Q: What does DFT-LDA give for polar orthorhombic Hf0.5Zr0.5O2 (space group Pca2₁) (ε = -2% (biaxial), (011) film, Hf16Zr16O64 SQS supercell, uniform P reversal, oxygen moving across the cation planes via a Pbcm structure) (remark: the same calculation in r2SCAN+rVV10 missed its lab check; real films switch at far lower fields)?
A: The intrinsic coercive field from the path's steepest slope (forward) is 19.5 MV/cm and the intrinsic coercive field from the path's steepest slope (backward) is 19.6 MV/cm.

Task: estimate the r2SCAN meta-GGA result for Mg and Si co-doped wurtzite AlN (16.7% and 16.7% of cation sites, respectively) (+2% biaxially strained (0001) film, disorder represented by a single Al32Mg8Si8N48 SQS, concerted polarization flip through the flat-layered hexagonal structure) (remark: the same calculation in r2SCAN+rVV10 missed its lab check; real films switch at far lower fields).
Answer: intrinsic coercive field from the path's steepest slope (forward) 31.4 MV/cm and intrinsic coercive field from the path's steepest slope (backward) 31.5 MV/cm